{"formula": "hexagonal NiS2", "sg": "P63mc, hexagonal", "xc": "HSE06+D3(BJ)", "bulk elastic modulus [GPa]": 66, "measured": "NiS2 (vaesite, Pa-3): bulk modulus = 109 GPa (isothermal, linear P-V fit to 4 GPa, static compression)"}
{"formula": "tetragonal ZnAg2SiTe4", "sg": "I-42m, tetragonal", "xc": "r2SCAN meta-GGA", "average electron effective mass [m₀]": 0.09}
{"formula": "trigonal LiGeBiSe3", "sg": "P3m1, trigonal", "xc": "GAM", "elastic stiffness constant C11 [GPa]": 60.07, "elastic stiffness constant C12 [GPa]": 24.58, "elastic stiffness constant C13 [GPa]": 10.88, "elastic stiffness constant C33 [GPa]": 24.16, "elastic stiffness constant C44 [GPa]": -5.12}
{"formula": "triclinic C4H15B11Br6Pb", "sg": "P-1, triclinic", "xc": "r2SCAN+D3(BJ)", "atomic volume [Å^3/atom]": 13.6}